HSE06 on r²SCAN+rVV10 geometries run on Ti-doped monoclinic Hf0.5Zr0.5O2 (P21/c) with 6.25% of cation sites substituted, in-plane cell vectors of the polar phase's (111) plane scaled by +2% biaxial strain, own orientation of lowest energy, one special quasi-random Hf15Zr15Ti2O64 cell (remark: not checked against measurements) finished: highest filled level relative to the polar Pca21 film's (aligned at the anions) = -0.13 eV, lowest empty level relative to the polar Pca21 film's (aligned at the anions) = 0.05 eV
one-shot HSE06 on r²SCAN+rVV10 orbitals and geometries run on free-standing HfO2 slab (parent phase: antipolar orthorhombic Pbca, orientation: (001), cation layers: 6), Miller indices referred to a 10.0 × 5.2 × 5.0 Å cell, under -3% biaxial strain, clean surfaces (remark: not checked against measurements; the k-mesh can miss a band edge) finished: ionisation energy (mean of both faces) = 7.76 eV, electron affinity (mean of both faces) = 2.85 eV, theoretical band gap (counting any surface states) = 4.91 eV
DFT-HSE06 run on IGZO (space group P2/m), rhenium on the gallium site (Re_Ga), Ga and Zn ordered in rows, charge +3, spin 1/2, about Cs symmetry, nucleus: O with 1 Re at 1.87 Å and 3 In at 2.34 to 2.38 Å, 1.87 Å from the atom with the most spin finished: isotropic ¹⁷O hyperfine coupling a = -4.87 MHz, axial ¹⁷O hyperfine coupling b (A∥ = a + 2b) = -15.6 MHz, quadrupole coupling eQVzz/h of ¹⁷O = 2.62 MHz, field-gradient asymmetry η = 0.36, net spin on the atom (in its Voronoi cell) = 0.082 electrons, net s spin on the atom (in its PAW sphere) = 0.001 electrons
r²SCAN+rVV10 run on clean InP(110) surface after uptake of 16.3 Cl atoms/nm², surface area of 1.47 nm² per cell (remark: a rebuilt layer, which a real surface needn't reach) finished: mean Bader charge before the modification (surface In bonded to 1 Cl of the added atoms) = 0.93 e, mean Bader charge after the modification (surface In bonded to 1 Cl of the added atoms) = 1.11 e, mean length of the intact back bonds to P before the modification (surface In bonded to 1 Cl of the added atoms) = 2.563 Å, mean length of the intact back bonds to P after the modification (surface In bonded to 1 Cl of the added atoms) = 2.521 Å